Calculated properties

## monoclinic ZrO2 in P21/c, C on O's site, on the O site with 3 Zr neighbours at a mean 2.09 Å, net spin 0 μB at charge +6 and 1 μB at charge +5
DD-r2SCAN results
remark: it has rearranged away from the named sites; one charge is never the lowest (negative U); an unsure charge correction
mass-weighted displacement ΔQ between the charge states (+6/+5): 2.48 amu^½ Å
largest displacement of an atom between the charge states (+6/+5): 0.26 Å

## 4H-SiC in P63mc, Sc on Si's site next to interstitial C, on the quasi-cubic site of Si, net spin 0 μB at charge +3 and 1 μB at charge +2
HISS results
remark: the same atoms are lower as another defect; one charge is never the lowest (negative U); an unsure charge correction
mass-weighted displacement ΔQ between the charge states (+3/+2): 1.01 amu^½ Å
largest displacement of an atom between the charge states (+3/+2): 0.09 Å

## monoclinic HfO$_{2}$ in P2$_{1}$/c, No. 14, W on the Hf site next to a vacancy on the O sublattice, on the O site with 3 Hf neighbours at a mean 2.08 Å, net spin 2 μB at charge -2 and 1 μB at charge -3
r²SCAN results
remark: the spin is unsure
mass-weighted displacement ΔQ between the charge states (-2/-3): 2.25 amu^½ Å
largest displacement of an atom between the charge states (-2/-3): 0.08 Å

## wurtzite GaN in P63mc, Fe on Ga's site next to a vacancy of Ga, net spin 6 μB at charge -2 and 5 μB at charge -3, in a metastable form at charge -3
HISS results
remark: the spin is unsure
mass-weighted displacement ΔQ between the charge states (-2/-3): 1.70 amu^½ Å
largest displacement of an atom between the charge states (-2/-3): 0.11 Å

## ordered Hf$_{0.5}$Zr$_{0.5}$O$_{2}$ in Pc, No. 7, vacancy on the O sublattice next to interstitial H, on the O site with 2 Hf + 2 Zr neighbours at a mean 2.19 Å, net spin 1 μB at charge 0 and 0 μB at charge -1, in a metastable form at charge 0
r²SCAN results
remark: one charge is never the lowest (negative U)
mass-weighted displacement ΔQ between the charge states (0/-1): 2.58 amu^½ Å
largest displacement of an atom between the charge states (0/-1): 0.68 Å

## GaInO$_{4}$Zn in P2/m, No. 10, Al on the Ga site next to the O self-interstitial, with its cations ordered, net spin 0 μB at charge +2 and 1 μB at charge +1
r²SCAN results
remark: one charge would lose its carrier to a band
mass-weighted displacement ΔQ between the charge states (+2/+1): 9.09 amu^½ Å
largest displacement of an atom between the charge states (+2/+1): 0.87 Å

## AlN, Al on the N site, net spin 2 μB at charge 0 and 1 μB at charge -1
HSE results
mass-weighted displacement ΔQ between the charge states (0/-1): 1.51 amu^½ Å
largest displacement of an atom between the charge states (0/-1): 0.12 Å

## c-In$_{2}$O$_{3}$, Ga on the In site next to a vacancy on the In sublattice, on the In site with 6 O neighbours at a mean 2.19 Å and the In site with 6 O neighbours at a mean 2.19 Å, net spin 3 μB at charge +2 and 2 μB at charge +1
r²SCAN results
remark: the same atoms are lower as another defect
mass-weighted displacement ΔQ between the charge states (+2/+1): 4.09 amu^½ Å
largest displacement of an atom between the charge states (+2/+1): 0.51 Å

## α-quartz O$_{2}$Si in P3$_{2}$21, No. 154, Al on the Si site next to Zr on the Si site, net spin 2 μB at charge +1 and 1 μB at charge 0, in a metastable form at charge 0
r²SCAN results
remark: it has rearranged away from the named sites; the same atoms are lower as another defect; one charge would lose its carrier to a band
mass-weighted displacement ΔQ between the charge states (+1/0): 14.59 amu^½ Å
largest displacement of an atom between the charge states (+1/0): 1.35 Å

## Si, substitutional Bi dopant next to a substitutional Te dopant, net spin 1 μB at charge +2 and 0 μB at charge +1
r²SCAN results
remark: one charge is never the lowest (negative U); it has rearranged away from the named sites; the pair isn't bound at some charges; one charge would lose its carrier to a band
mass-weighted displacement ΔQ between the charge states (+2/+1): 8.95 amu^½ Å
largest displacement of an atom between the charge states (+2/+1): 0.58 Å

## interstitial H near the SiO$_{2}$/Si(111) interface, 3.4 Å into the amorphous SiO2 from interface 1, bonded to 1 O at charge +1, bonded to 1 Si at charge -1
HSE results
remark: one site in one model; a metastable level; includes a wider rearrangement of the stack; its rebonding leaves an atom further out short of a bond; the H stays a proton, with its electrons on the stack's own atoms; this method missed its lab check; includes rebonding
mass-weighted displacement ΔQ between the charge states (0/-1): 19.6 amu^½ Å

## anatase (O$_{2}$Ti), vanadium on the Ti site, net spin 1 μB at charge 0 and 2 μB at charge -1
r²SCAN results
mass-weighted displacement ΔQ between the charge states (0/-1): 1.33 amu^½ Å
largest displacement of an atom between the charge states (0/-1): 0.09 Å